| Compound | System | Theory | Hf–N(leaving group) distance [Å] |
|---|---|---|---|
| intermediate, Hf-N cleavage in HfF₃-NHHf(OH)₃ by HCl (aq), oxidized Hf-nitride surface cluster model | 3 further explicit waters, etchant at 1 mol/L, its parts already together, a path on which the metal first binds the new group; at this point: with the bond whole and a new group other than water on the metal | B3LYP-D4/C-PCM | 2.254 |